Simulation summary

formula	case	functional	remark	indium-115 quadrupolar coupling C_Q [MHz]	EFG asymmetry parameter η
amorphous InGaZnO$_4$ cooled from the melt at 3 K/ps	In atom (bonded to 4 O; to 5 O without the defect; 3.42 Å from the defect) at an O vacancy holding two H (charge 0; as two H on metals; the missing O was bonded to 1 In, 1 Ga and 2 Zn; nearest metals Ga at 1.9 Å, Zn at 2.2 Å, In at 2.4 Å, Zn at 2.5 Å and Ga at 3.5 Å)	r2SCAN meta-GGA	such values missed their lab check, which had only other elements; a learned potential made the glass	181	0.33